{"compound": "dissociative electron attachment to gas-phase CH2FCN forming CN⁻ and CH2F", "system": "parent molecule: fluoroacetonitrile", "method": "CCSD(T)//ωB97X-D3(BJ)", "remark": "not checked against measurements", "thermochemical threshold at 0 K [eV]": 1.06}
{"compound": "the gas-phase dissociative ionization e⁻ + CoMe → Co + CH3⁺ + 2 e⁻", "method": "CCSD(T)//ωB97X-D3(BJ)", "remark": "not checked against measurements; spin-contaminated", "thermochemical threshold at 0 K [eV]": 12.36}
{"compound": "electron-attachment-induced cleavage of vapor-phase InF2Br into neutral InF2 and the atomic bromine anion", "method": "PBE0-D3(BJ)//ωB97X-D3(BJ)", "remark": "not checked against measurements", "thermochemical threshold at 0 K [eV]": -0.18}
{"compound": "gas-phase dissociative electron attachment e⁻ + SnMe2I2 → SnMeI2⁻ + CH3", "method": "B2GP-PLYP-D3(BJ)//ωB97X-D3(BJ)", "remark": "not checked against measurements", "thermochemical threshold at 0 K [eV]": -0.49}
{"compound": "dissociative electron capture by gaseous IrFCl to give IrF⁻ and atomic chlorine", "method": "ωB97M-V//ωB97X-D3(BJ)", "remark": "not checked against measurements", "thermochemical threshold at 0 K [eV]": 2.45}
{"compound": "gas-phase dissociative electron attachment e⁻ + GeMeBr → GeMe⁻ + Br", "method": "ωB97M-V//ωB97X-D3(BJ)", "remark": "not checked against measurements", "thermochemical threshold at 0 K [eV]": 2.79}
{"compound": "the gas-phase dissociative ionization e⁻ + Ga(MeCp)Me → Ga(MeCp)⁺ + CH3 + 2 e⁻", "method": "r²SCAN-D4//ωB97X-D3(BJ)", "remark": "not checked against measurements", "thermochemical threshold at 0 K [eV]": 8.16}
{"compound": "Br⁻ formation from gaseous CClBrI2 by electron-induced ion-pair dissociation, leaving CClI2⁺", "method": "CCSD(T)//ωB97X-D3(BJ)", "remark": "not checked against measurements", "thermochemical threshold at 0 K [eV]": 6.54}
{"compound": "gas-phase dissociative ionization e⁻ + AlBr3(NHMe2) → AlBr3 + HNMe2⁺ + 2 e⁻", "method": "ωB97M-V//ωB97X-D3(BJ)", "remark": "not checked against measurements", "thermochemical threshold at 0 K [eV]": 10.02}
{"compound": "the gas-phase dissociative electron attachment e⁻ + In(OMe)2 → In(OMe) + OCH3⁻", "method": "r²SCAN-D4//ωB97X-D3(BJ)", "remark": "not checked against measurements", "thermochemical threshold at 0 K [eV]": -0.20}
{"compound": "gas-phase dissociative electron attachment e⁻ + PGMEA → CH3CHOC(O)CH3⁻ + CH2OMe", "system": "parent molecule: 1-methoxy-2-propyl acetate", "method": "B2GP-PLYP-D3(BJ)//ωB97X-D3(BJ)", "remark": "not checked against measurements", "thermochemical threshold at 0 K [eV]": 3.18}
{"compound": "e + BHBr → Br + BH+ + 2e (dissociative ionization, gas phase)", "method": "CCSD(T)//ωB97X-D3(BJ)", "remark": "not checked against measurements", "thermochemical threshold at 0 K [eV]": 13.27}